1. a-H16N25Si59 (mass density 2.550 g cm⁻³): r2SCAN meta-GGA (remark: a learned potential made the glass) static relative permittivity εr 13.7
2. amorphous Si35Al30Y18Ta17 oxide: a learned potential mass density ρm 3.975 g/cm^3, atomic number density 72.28 atoms/nm³, average coordination number of the cations 4.802
3. a-La2O3–TeO2 (13.6 mol% La2O3, 86.4 mol% TeO2): r2SCAN with HSE06's shift (remark: a learned potential made the glass) calculated Eg (Tauc) 3.62 eV, n(633 nm) 2.090
4. a-HfO2–Nb2O5–ZnO (61.6 mol% HfO2, 16.3 mol% Nb2O5, 22.1 mol% ZnO): r2SCAN with HSE06's shift (remark: a learned potential made the glass) calculated Eg (Tauc) 4.29 eV, n(633 nm) 2.163
5. a-SiO2–CaO–B2O3 (64.9 mol% SiO2, 30.4 mol% CaO, 4.7 mol% B2O3): r2SCAN+rVV10 (remark: a learned potential made the glass) material density 2.561 g/cm^3, Young's modulus 65.0 GPa, average coordination number of the cations 4.55, average bond distance 1.913 Å, formation energy -3.06 eV per atom
6. a-Si28Te58Se14 (at.%): r2SCAN with HSE06's shift (remark: a learned potential made the glass) n(1550 nm) 2.885
7. a-Si19Sb12Te15Se54 (at.%): r2SCAN meta-GGA (remark: a learned potential made the glass) static relative permittivity εr 9.00
8. non-crystalline Si₂₈.₃B₇.₅O₅₇.₂N₇.₁: r2SCAN meta-GGA (remark: a learned potential made the glass) static relative permittivity εr 4.01
9. a-Ge30As12Sb13Te45 (at.%): r2SCAN with HSE06's shift (remark: a learned potential made the glass; this method failed a lab check: Tauc gap, between like materials) calculated Eg (Tauc) 0.468 eV
10. amorphous As41Ge22S37: r2SCAN+rVV10 (remark: a learned potential made the glass) material density 3.784 g/cm^3, Young's modulus 25.6 GPa, average coordination number 2.83, average bond distance 2.368 Å, formation energy -0.0830 eV per atom
11. a-HfO2–SrO (83 mol% HfO2, 17 mol% SrO): r2SCAN meta-GGA (remark: a learned potential made the glass) static relative permittivity εr 18.6
12. a-SiO2–P2O5–ZrO2 (76.8 mol% SiO2, 8.1 mol% P2O5, 15.1 mol% ZrO2): r2SCAN meta-GGA (remark: a learned potential made the glass) static relative permittivity εr 5.19
13. a-Ge23Sb6Se47S24 (at.%): r2SCAN meta-GGA (remark: a learned potential made the glass) static relative permittivity εr 8.52
14. a-Si0.74Y0.17Al0.09O0.43N0.96: r2SCAN+rVV10 (remark: a learned potential made the glass) material density 3.457 g/cm^3, Young's modulus 184 GPa, average coordination number of the cations 4.43, average bond distance 1.896 Å, formation energy -1.80 eV per atom
15. a-Ga17Ge23Se60 (at.%): r2SCAN+rVV10 (remark: a learned potential made the glass) material density 4.608 g/cm^3, Young's modulus 28.6 GPa, average coordination number 2.95, average bond distance 2.426 Å, formation energy -0.362 eV per atom
16. a-GeO2–ZrO2–Bi2O3 (65.2 mol% GeO2, 24.3 mol% ZrO2, 10.5 mol% Bi2O3): r2SCAN with HSE06's shift (remark: a learned potential made the glass) calculated Eg (Tauc) 4.58 eV, n(633 nm) 1.903
17. a-HfO2–Al2O3–ZrO2 (46.4 mol% HfO2, 19 mol% Al2O3, 34.5 mol% ZrO2): r2SCAN with HSE06's shift (remark: a learned potential made the glass) calculated Eg (Tauc) 5.35 eV, n(633 nm) 2.025
18. amorphous Co63Si19P18: r2SCAN meta-GGA (remark: a learned potential made the glass) material density 7.271 g/cm^3, average coordination number 11.4, average bond distance 2.462 Å, formation energy -0.238 eV per atom
19. a-Al2O3–SiO2–MgO (39.9 mol% Al2O3, 50.3 mol% SiO2, 9.8 mol% MgO): r2SCAN with HSE06's shift (remark: a learned potential made the glass) calculated Eg (Tauc) 5.82 eV, n(633 nm) 1.595
20. a-Sb36Te34Se30 (at.%): r2SCAN+rVV10 (remark: a learned potential made the glass) material density 5.588 g/cm^3, Young's modulus 19.7 GPa, average coordination number 2.60, average bond distance 2.779 Å, formation energy -0.0799 eV per atom
21. a-SnO2-ZnO-In2O3 (molar ratio 50:38.9:11.1): r2SCAN+rVV10 (remark: a learned potential made the glass) material density 6.448 g/cm^3, Young's modulus 121 GPa, average coordination number of the cations 5.34, average bond distance 2.070 Å, formation energy -1.72 eV per atom
22. a-Al2O3–Nb2O5–HfO2 (32.8 mol% Al2O3, 31.1 mol% Nb2O5, 36.1 mol% HfO2): r2SCAN with HSE06's shift (remark: a learned potential made the glass) calculated Eg (Tauc) 4.41 eV, n(633 nm) 2.011
23. a-SiO2–Al2O3–B2O3 (81 mol% SiO2, 13.7 mol% Al2O3, 5.4 mol% B2O3): r2SCAN+rVV10 (remark: a learned potential made the glass) material density 2.306 g/cm^3, Young's modulus 69.7 GPa, average coordination number of the cations 3.93, average bond distance 1.632 Å, formation energy -2.94 eV per atom
24. a-Ge13Sb57Te30 (at.%): r2SCAN+rVV10 (remark: a learned potential made the glass) material density 5.964 g/cm^3, Young's modulus 27.1 GPa, average coordination number 2.95, average bond distance 2.836 Å, formation energy 0.0896 eV per atom
25. a-Ta2O5–HfO2 (72.4 mol% Ta2O5, 27.6 mol% HfO2): r2SCAN+rVV10 (remark: a learned potential made the glass) material density 7.834 g/cm^3, Young's modulus 107 GPa, average coordination number of the cations 5.78, average bond distance 1.987 Å, formation energy -3.12 eV per atom
26. amorphous Zr37La28Si22Hf13 oxide: r2SCAN+rVV10 (remark: a learned potential made the glass) material density 5.487 g/cm^3, Young's modulus 104 GPa, average coordination number of the cations 5.94, average bond distance 2.176 Å, formation energy -3.56 eV per atom
27. a-SnO2–HfO2–ZrO2 (61 mol% SnO2, 27 mol% HfO2, 12 mol% ZrO2): r2SCAN with HSE06's shift (remark: a learned potential made the glass) calculated Eg (Tauc) 3.30 eV, n(633 nm) 2.066
28. a-BaO–Al2O3–SiO2 (48.5 mol% BaO, 21.2 mol% Al2O3, 30.3 mol% SiO2): r2SCAN meta-GGA (remark: a learned potential made the glass) static relative permittivity εr 10.4
29. amorphous Ge40As20P9Te31: r2SCAN meta-GGA (remark: a learned potential made the glass) static relative permittivity εr 27.3
30. amorphous Si52La48 oxide: r2SCAN meta-GGA (remark: a learned potential made the glass) formation energy -3.348 eV per atom
31. a-Al2O3–MgO (63.9 mol% Al2O3, 36.1 mol% MgO): r2SCAN+rVV10 (remark: a learned potential made the glass) material density 3.069 g/cm^3, Young's modulus 145 GPa, average coordination number of the cations 4.53, average bond distance 1.853 Å, formation energy -3.18 eV per atom
32. a-Ge8As50Se42 (at.%): r2SCAN with HSE06's shift (remark: a learned potential made the glass; this method failed a lab check: Tauc gap, between like materials) calculated Eg (Tauc) 1.27 eV